r2SCAN+rVV10 with HSE06 band edges run on molybdenum(100) contact to 1L-PbI₂ (remark: the sheet didn't stay whole; this method failed a lab check: a barrier's change between two contacts, against spectra) finished: hole barrier = 1.358 eV
r2SCAN+rVV10 with HSE06 band edges run on C2/m CuAl(001) on F-43m ZnSe(100) (remark: this method failed a lab check: a barrier's change between two metals on one substrate) finished: electron barrier = 1.21 eV, hole barrier = 1.14 eV
r²SCAN run on palladium in ruthenium finished: slope of the stacking-fault energy = -25.031 mJ/m² per at.%, stacking-fault energy of the pure metal = 702.062 mJ/m², volume added per dissolved atom = 1.196 Å³
r2SCAN+rVV10 with HSE06 band edges run on Y₆WO₁₂(011̄2) contacted by niobium(100) (remark: this method failed a lab check: a barrier's change between two metals on one substrate) finished: electron barrier = 0.41 eV, hole barrier = 4.00 eV
HSE06 + SOC run on In0.0625Al0.9375N/Al0.5Ga0.5N on AlN(0001) finished: electron barrier from the first layer into the second = -0.345 eV, computed first layer's gap = 4.974 eV, computed second layer's gap = 4.367 eV
r2SCAN with HSE06 band edges run on crystalline scandium–hafnium silicate interface (remark: a learned potential made the glass; doubtful) finished: hole barrier = 5.151 eV
r2SCAN+rVV10 run on Mg(0001) on TiO2(101) (rutile structure) (remark: this method failed its lab check) finished: work of separation = 1.38 J/m², work of adhesion (at most twice the metal's surface energy) = 1.33 J/m², contact angle = 0 degrees
r²SCAN run on amorphous In0.8Y0.2O1.5 on GaN (remark: a learned potential made the glass) finished: insulator density = 6.318 g/cm³, insulator's optical permittivity = 4.242